Task: estimate the HSE06 on r²SCAN geometries result for ZnSe (F-43m) at 6.25% Br occupancy of the Se site (1.4×10²¹ Br atoms per cm³) (periodic dopants in charge state q = 0, undoped lattice parameters from r2SCAN, w/o SOC) (remark: this method missed its lab check).
Answer: theoretical change in the gap between the host-like VBM and CBM on doping -0.088 eV

Task: estimate the r²SCAN result for AlSb (F-43m) with Mg replacing 3.12% of the Al atoms (5.4×10²⁰ cm⁻³) (without spin-orbit coupling, r2SCAN+rVV10 cell size and shape kept as before doping, periodically spaced neutral dopants) (remark: the same calculation in HSE06 missed its lab check).
Answer: theoretical change in the gap between the host-like VBM and CBM on doping -0.021 eV

Task: estimate the r²SCAN result for crystalline InAlP2 (P-4m2) with 6.8×10²⁰ cm⁻³ of Si impurities at 6.25% In-site occupancy (atomically ordered alloy, neutral dopants on a regular lattice, r2SCAN cell of the dopant-free crystal, SOC off) (remark: the same calculation in HSE06 missed its lab check).
Answer: theoretical change in the gap between the host-like VBM and CBM on doping -0.029 eV

Task: estimate the TASK on r²SCAN geometries result for rutile GeO2 (P42/mnm) doped with Sb on 4.17% of the Ge sites (1.5×10²¹ cm⁻³) (periodic dopants in charge state q = 0, undoped lattice parameters from r2SCAN, w/o SOC) (remark: the same calculation in HSE06 missed its lab check).
Answer: theoretical change in the gap between the host-like VBM and CBM on doping -0.090 eV

Q: What does LAK on r²SCAN geometries give for 4H-SiC (P63mc) with Mg on 2.78% of the C sites (1.3×10²¹ cm⁻³) (periodic array of neutral dopants, site beside 4 Si (quasi-cubic), at the undoped r2SCAN lattice, site symmetry 1, no spin-orbit coupling) (remark: not checked against measurements; another form is close in energy, and other methods may prefer it; other states lie between the host-like edges)?
A: The theoretical change in the gap between the host-like VBM and CBM on doping is 0.237 eV.

Q: What does HSE06 on r²SCAN geometries give for GaP (F-43m) with Tl on 3.12% of the Ga sites (7.7×10²⁰ cm⁻³) (periodic array of neutral dopants, at the undoped r2SCAN lattice, no spin-orbit coupling) (remark: this method missed its lab check)?
A: The theoretical change in the gap between the host-like VBM and CBM on doping is -0.035 eV.

Task: estimate the TASK on r²SCAN geometries result for cubic SrTiO3 (Pm-3m) containing 1.0×10²¹ cm⁻³ substitutional Ce on Sr sites (6.25% site fraction) (periodic dopants in charge state q = 0, undoped lattice parameters from r2SCAN, w/o SOC) (remark: the same calculation in HSE06 missed its lab check; forms that distort the whole host were lower).
Answer: theoretical change in the gap between the host-like VBM and CBM on doping 0.137 eV

Task: estimate the LAK on r²SCAN geometries result for Fd-3m Ge_(1−x)O_x with x = 0.781% (3.4×10²⁰ substitutional O atoms per cm³) (periodic array of neutral dopants, at the undoped r2SCAN lattice, site symmetry mm2, no spin-orbit coupling, conduction band edge taken at L) (remark: not checked against measurements; another form is close in energy, and other methods may prefer it; other states lie between the host-like edges; its carriers are neither clearly free nor bound).
Answer: theoretical change in the gap between the host-like VBM and CBM on doping 0.085 eV

Q: What does TASK on r²SCAN geometries give for 4H-SiC (P63mc) doped with 7.6×10²⁰ cm⁻³ Se (1.56% of the Si sublattice) (charge-neutral periodic doping, quasicubic site bonded to 4 carbon atoms, cell fixed to the undoped r2SCAN lattice, dopant site symmetry 3m, no spin-orbit interaction) (remark: not checked against measurements; another form is close in energy, and other methods may prefer it; other states lie between the host-like edges)?
A: The theoretical change in the gap between the host-like VBM and CBM on doping is -0.109 eV.

Task: estimate the r²SCAN result for GaP (F-43m) with Si replacing 1.56% of the Ga atoms (3.9×10²⁰ cm⁻³) (periodic dopants in charge state q = 0, undoped lattice parameters from r2SCAN, w/o SOC) (remark: the same calculation in HSE06 missed its lab check).
Answer: theoretical change in the gap between the host-like VBM and CBM on doping -0.043 eV

Task: estimate the LAK on r²SCAN geometries result for InAlP2, P-4m2 phase, with 1.56% of P replaced by Te (3.4 × 10^20 cm^-3) (atomically ordered alloy, neutral dopants on a regular lattice, r2SCAN cell of the dopant-free crystal, SOC off) (remark: the same calculation in HSE06 missed its lab check).
Answer: theoretical change in the gap between the host-like VBM and CBM on doping -0.021 eV

Q: What does TASK on r²SCAN geometries give for heavily yttrium-doped AlN (P63mc, 2.78% of the aluminum replaced, 1.3×10²¹ dopant atoms/cm³) (periodic dopants in charge state q = 0, undoped lattice parameters from r2SCAN, w/o SOC) (remark: the same calculation in HSE06 missed its lab check; other states lie between the host-like edges)?
A: The theoretical change in the gap between the host-like VBM and CBM on doping is 0.005 eV.

Task: estimate the HSE06 on r²SCAN geometries result for CdTe (F-43m) with I replacing 3.12% of the Te atoms (4.5×10²⁰ cm⁻³) (without spin-orbit coupling, r2SCAN+rVV10 cell size and shape kept as before doping, periodically spaced neutral dopants) (remark: this method missed its lab check).
Answer: theoretical change in the gap between the host-like VBM and CBM on doping -0.031 eV

Q: What does LAK on r²SCAN geometries give for heavily doped InGaZnO4 (R3m) in which 1.4×10²¹ scandium atoms per cm³ replace 11.1% of the gallium atoms (Ga and Zn ordered into separate layers, periodic impurities in the neutral charge state, lattice vectors from r2SCAN before doping, SOC off) (remark: the same calculation in HSE06 missed its lab check)?
A: The theoretical change in the gap between the host-like VBM and CBM on doping is 0.124 eV.

Q: What does HSE06 on r²SCAN geometries give for BP (F-43m) with Se replacing 1.56% of the P atoms (6.7×10²⁰ cm⁻³) (periodic dopants in charge state q = 0, undoped lattice parameters from r2SCAN, w/o SOC) (remark: this method missed its lab check)?
A: The theoretical change in the gap between the host-like VBM and CBM on doping is -0.036 eV.

Q: What does HSE06 on r²SCAN geometries give for Sb_Zn-doped Zn2SnO4 (P4122) at 6.25% site fraction, 1.5×10²¹ Sb/cm³ (uncharged dopants in a regular array, each next to 4 oxygen atoms, r2SCAN lattice as before doping, point symmetry 2 at the dopant, SOC ignored) (remark: this method missed its lab check)?
A: The theoretical change in the gap between the host-like VBM and CBM on doping is 0.438 eV.

Q: What does LAK on r²SCAN geometries give for heavily C-doped AlN (P6₃mc) at a doping level of 6.7×10²⁰ cm⁻³ (1.39% of Al replaced) (neutral dopants in periodic images, cell of undoped host at r2SCAN, C_s, no SOC) (remark: not checked against measurements; another form is close in energy, and other methods may prefer it; other states lie between the host-like edges)?
A: The theoretical change in the gap between the host-like VBM and CBM on doping is -0.143 eV.

Task: estimate the LAK on r²SCAN geometries result for SnO2 (P42/mnm) with V on 4.17% of the Sn sites (1.1×10²¹ cm⁻³) (periodic array of neutral dopants, at the undoped r2SCAN lattice, no spin-orbit coupling) (remark: not checked against measurements; other states lie between the host-like edges).
Answer: theoretical change in the gap between the host-like VBM and CBM on doping 0.073 eV

Q: What does LAK on r²SCAN geometries give for ZnTe (F-43m) at 6.25% N occupancy of the Te site (1.1×10²¹ N atoms per cm³) (without spin-orbit coupling, r2SCAN+rVV10 cell size and shape kept as before doping, periodically spaced neutral dopants) (remark: the same calculation in HSE06 missed its lab check)?
A: The theoretical change in the gap between the host-like VBM and CBM on doping is -0.615 eV.

Task: estimate the r²SCAN result for InAlP2, P-4m2 phase, with 1.56% of P replaced by Se (3.4 × 10^20 cm^-3) (atomically ordered alloy, neutral dopants on a regular lattice, r2SCAN cell of the dopant-free crystal, SOC off) (remark: the same calculation in HSE06 missed its lab check).
Answer: theoretical change in the gap between the host-like VBM and CBM on doping -0.014 eV

Task: estimate the TASK on r²SCAN geometries result for tungsten-doped rutile GeO2 (P42/mnm), 2.08% Ge-site substitution, 7.5×10²⁰ cm⁻³ (periodic neutral doping, host r2SCAN lattice, site symmetry 2/m 2/m 2/m, without spin-orbit coupling) (remark: the same calculation in HSE06 missed its lab check; another form is close in energy, and other methods may prefer it; other states lie between the host-like edges).
Answer: theoretical change in the gap between the host-like VBM and CBM on doping 0.099 eV

Task: estimate the LAK on r²SCAN+rVV10 geometries result for HfS2 (P-3m1) with P on 1.04% of the S sites (3.1×10²⁰ cm⁻³) (layered bulk crystal, periodic neutral dopants, pristine r2SCAN+rVV10 cell, no SOC) (remark: not checked against measurements; other states lie between the host-like edges).
Answer: theoretical change in the gap between the host-like VBM and CBM on doping 0.001 eV

Q: What does LAK on r²SCAN geometries give for diamond (Fd-3m) with Si_C defects at a concentration of 1.4×10²¹ cm⁻³ (site fraction 0.781%) (periodic dopants in charge state q = 0, undoped lattice parameters from r2SCAN, w/o SOC) (remark: the same calculation in HSE06 missed its lab check)?
A: The theoretical change in the gap between the host-like VBM and CBM on doping is -0.102 eV.

Q: What does HSE06 on r²SCAN geometries give for GaAlAs2 (P-4m2) with Zn on 12.5% of the Ga sites (1.4×10²¹ cm⁻³) (ordered alloy, periodic array of neutral dopants, at the undoped r2SCAN lattice, no spin-orbit coupling) (remark: this method missed its lab check)?
A: The theoretical change in the gap between the host-like VBM and CBM on doping is 0.028 eV.

Q: What does TASK on r²SCAN+rVV10 geometries give for 2H-phase MoTe2 (P63/mmc) with 1% O-for-Te substitution (dopant concentration 2.6×10²⁰ cm⁻³) (layered bulk crystal, periodic neutral dopants, pristine r2SCAN+rVV10 cell, no SOC) (remark: the same calculation in HSE06 missed its lab check; other states lie between the host-like edges)?
A: The theoretical change in the gap between the host-like VBM and CBM on doping is -0.018 eV.

Task: estimate the TASK on r²SCAN geometries result for 4H-SiC (P63mc) doped with 7.6×10²⁰ cm⁻³ Ti (1.56% of the Si sublattice) (charge-neutral periodic doping, quasicubic site bonded to 4 carbon atoms, cell fixed to the undoped r2SCAN lattice, dopant site symmetry 3m, no spin-orbit interaction) (remark: the same calculation in HSE06 missed its lab check; another form is close in energy, and other methods may prefer it).
Answer: theoretical change in the gap between the host-like VBM and CBM on doping -0.010 eV

Q: What does TASK on r²SCAN+rVV10 geometries give for 2H-phase MoTe2 (P63/mmc) with 4.17% Hf-for-Mo substitution (dopant concentration 5.4×10²⁰ cm⁻³) (bulk layered, fixed cell of the undoped crystal (r2SCAN+rVV10), periodic neutral dopants, C2v site, SOC excluded) (remark: not checked against measurements; another form is close in energy, and other methods may prefer it; other states lie between the host-like edges)?
A: The theoretical change in the gap between the host-like VBM and CBM on doping is -0.063 eV.

Q: What does HSE06 on r²SCAN geometries give for crystalline InAlP2 (P-4m2) with 6.8×10²⁰ cm⁻³ of Be impurities at 6.25% In-site occupancy (atomically ordered alloy, neutral dopants on a regular lattice, r2SCAN cell of the dopant-free crystal, SOC off) (remark: this method missed its lab check)?
A: The theoretical change in the gap between the host-like VBM and CBM on doping is -0.018 eV.

Q: What does r²SCAN give for InAs (F-43m) with Hg replacing 3.12% of the In atoms (5.6×10²⁰ cm⁻³) (without spin-orbit coupling, r2SCAN+rVV10 cell size and shape kept as before doping, periodically spaced neutral dopants) (remark: the same calculation in HSE06 missed its lab check)?
A: The theoretical change in the gap between the host-like VBM and CBM on doping is -0.065 eV.

Task: estimate the TASK on r²SCAN geometries result for wurtzite CdSe (P63mc) with an Cl-for-Se substitution level of 1.39%, 2.4×10²⁰ per cm³ (without spin-orbit coupling, r2SCAN+rVV10 cell size and shape kept as before doping, periodically spaced neutral dopants) (remark: the same calculation in HSE06 missed its lab check).
Answer: theoretical change in the gap between the host-like VBM and CBM on doping -0.022 eV

Task: estimate the r²SCAN result for rutile GeO2 (P42/mnm) doped with Zr on 4.17% of the Ge sites (1.5×10²¹ cm⁻³) (periodic dopants in charge state q = 0, undoped lattice parameters from r2SCAN, w/o SOC) (remark: the same calculation in HSE06 missed its lab check).
Answer: theoretical change in the gap between the host-like VBM and CBM on doping 0.239 eV

Task: estimate the TASK on r²SCAN geometries result for AlP (F-43m) with O replacing 3.12% of the P atoms (7.6×10²⁰ cm⁻³) (periodic doping, neutral charge state, lattice vectors held at pristine r2SCAN values, 3m symmetry at the dopant, SOC off) (remark: not checked against measurements; other states lie between the host-like edges).
Answer: theoretical change in the gap between the host-like VBM and CBM on doping 0.062 eV